Calculated properties

| Compound | Symmetry | Functional | Surface energy [J/m²] |
|---|---|---|---|
| monoclinic Y2SrTe4(111) slab | P2/m | r2SCAN+rVV10 | 0.4 |